We ran HSE06 on AsGa$_2$In$_2$Sb$_3$ (Pmm2, #25) (biaxial ε$_∥$ = -1%, (100) plane) and found that its computed bandgap is 0.35 eV. When HfNbSi2O7 (C2) (on the lattice of HfVSi2O7) is calculated with r²SCAN, the computed bandgap is 0.00 eV. When Al4P3Sb (Amm2) (+2% uniaxial strain along [100], other dimensions held) is calculated with B1WC, the computed bandgap is 1.33 eV. When ordered Sn$_{0.5}$Ge$_{1.5}$C (Cm, #8) (at a pressure of 8 GPa) is calculated with GGA-PBEsol, the computed bandgap is 0.00 eV.